HSE06 hybrid DFT run on Mg3WN4 (I-43m) finished: net magnetic moment = 0.00 μB/atom
r2SCAN+U run on tetragonal AlCs₃Cu₂Mo₄O₁₆(110) surface (I-42d, No. 122), on: cation finished: adsorption energy of CO on a metal or metalloid ion = -1.15 eV, adsorption energy of H2O on a metal or metalloid ion = -0.66 eV, adsorption energy of CO on a metal or metalloid ion less that of H2O = -0.49 eV
PET-MAD run on monoclinic GaHf₃InN₂(001) surface (P2/m, No. 10) finished: adsorption energy of whole H2O by a learned potential, which relaxed the structures = -0.49 eV
r2SCAN meta-GGA run on orthorhombic GaZr(010) surface (Cmcm, No. 63) finished: work function = 3.16 eV